{"formula": "hafnium dioxide (HfO2)", "sg": "Pbca", "case": "(001) slab, 15.3 Å film", "xc": "PET-MAD-S 1.6 (machine-learned potential)", "surface energy γ [J m⁻²]": 1.9}
{"formula": "(11-20) Sn2CGe surface", "sg": "R3m", "case": "3.9 Å film", "xc": "PBEsol", "surface energy γ [J m⁻²]": 0.6}
{"formula": "(110) CdCoIrSi surface", "sg": "P4mm", "case": "8.0 Å film", "xc": "optB88-vdW", "remark": "doubtful: it includes the strain energy of another functional's geometry", "surface energy γ [J m⁻²]": 1.7}
{"formula": "NiSi2", "sg": "Fm-3m", "case": "(110) surface, 11.4 Å film", "xc": "PBEsol", "surface energy γ [J m⁻²]": 1.3}
{"formula": "(11-20) PdCo surface", "sg": "R-3m", "case": "8.0 Å film", "xc": "PBE", "surface energy γ [J m⁻²]": 1.7}
{"formula": "MoCrSi2", "sg": "P21", "case": "(001) surface, 14.1 Å film", "xc": "SevenNet-0 (machine-learned potential)", "surface energy γ [J m⁻²]": 1.7}
{"formula": "(110) chalcopyrite copper gallium telluride surface", "case": "4.2 Å film", "xc": "SevenNet-0+D3(BJ) (machine-learned potential)", "surface energy γ [J m⁻²]": 0.4}
{"formula": "(110) ordered Cs0.5K0.5F surface", "sg": "P4/mmm", "case": "8.8 Å film", "xc": "PET-MAD-S 1.6 (machine-learned potential)", "surface energy γ [J m⁻²]": 0.1}